DFT results

Compound, Space group, Method, zz component of the Pt electric-field-gradient tensor in its principal axis system [×10²¹ V/m²], Platinum electric field gradient (EFG) asymmetry parameter
Ca8Pt2Si, Cm, DFT-r2SCAN, -13.7, 0.41